Computed values

According to hybrid DFT (HSE06), an O vacancy with added 2 H near the interface of orthorhombic Hf0.5Zr0.5O2(100) on amorphous SiO2 (5.9 Å into the orthorhombic Hf0.5Zr0.5O2 from interface 1) (remark: one site in one model; shallow levels aren't counted; the passivant doesn't stay bonded at the defect; a broken-symmetry spin state) has a favoured charge state with the Fermi level at the valence band edge of orthorhombic Hf0.5Zr0.5O2 of 4 e and a most stable charge state for E_F at the conduction band minimum of orthorhombic Hf0.5Zr0.5O2 of -4 e.

At the TASK level, an interface-adjacent O vacancy for o-Hf0.5Zr0.5O2(100) on a-Al2O3 (0.8 Å into the orthorhombic Hf0.5Zr0.5O2 from interface 1, at a site bonded to 1 Al + 1 Hf + 1 Zr) (remark: one site in one model; shallow levels aren't counted) shows a favoured charge state with the Fermi level at the valence band edge of orthorhombic Hf0.5Zr0.5O2 of 2 e and a most stable charge state for E_F at the conduction band minimum of orthorhombic Hf0.5Zr0.5O2 of 0.00 e.